Computed values

| Compound | System | Theory | Remark | Result |
|---|---|---|---|---|
| a single Y adatom on Pd(111) | - | DFT-PBEsol | - | distance to the closest Pd atom at the transition state for the easiest surface hop 2.47 Å; transition-state height above the clean surface's topmost atom, for the lowest-barrier hop 1.93 Å; Bader partial charge at the lowest-barrier hop's transition state 1.47 e; magnitude of the adatom's Hirshfeld spin moment at the transition state of the lowest-barrier hop 0.00 Bohr magnetons |
| amorphous In-Ga-Zn oxide (In:Ga:Zn = 3:2:1) | Zn atom (bonded to 4 O; 3.76 Å from the defect) at an O vacancy holding one H (charge +1; as H on metal; the missing O was bonded to 1 In, 1 Ga and 1 Zn; nearest metals Ga at 1.8 Å, Zn at 1.9 Å, In at 2.3 Å, Ga at 3.2 Å and Ga at 3.5 Å) | DFT (r2SCAN) | not checked against measurements; a learned potential made the glass; without the cell's charged background, about 0.2 eV higher per unit of positive charge; with the core hole its sign may differ | Zn 1s XPS binding energy shift (initial-state approximation) referenced to the mean of all Zn sites in the defect-free film 0.18 eV; initial-state zinc 1s core-electron binding energy minus that of the same atom without the defect -0.04 eV |
| a-InGaZnO (In:Ga:Zn = 2:1:3) | O atom (neighbours Ga at 1.92 Å (which has 5 O), In at 2.06 Å (5 O), In at 2.19 Å (5 O); 2.34 Å from the defect) at interstitial H (charge -1; as H on metal; nearest metals Zn at 1.6 Å, In at 1.9 Å, Zn at 2.4 Å, Zn at 2.5 Å and Ga at 2.9 Å) | r2SCAN ΔSCF | not checked against measurements; a learned potential made the glass; usually not the lowest form at this charge; without the cell's charged background, about 0.2 eV higher per unit of positive charge | ΔE_B(O 1s) with respect to the pristine-film O average -0.95 eV |
| hydroxylated α-Al2O3(0001), with 15.3 bridging OH per nm² | band of the O-H stretch of hydrogen-bonded OH bonded to two Al (mixed with the O-H stretch of weakly hydrogen-bonded OH bonded to two Al; one mode per cell) at the reacting site after the step O-H* + SiH2Cl2 → O-SiH2Cl* + HCl, 1.4 nm² cell | r2SCAN+rVV10 | the product may have lower forms | average interatomic distance in the bonds that stretch 0.959 Å; bond-parallel Cartesian force constant k_∥ between the two bonded atoms 49.2 eV/Å²; proportion of the band due to the named motion 52 %; hydrogen-bond length from H to H 1.72 Å |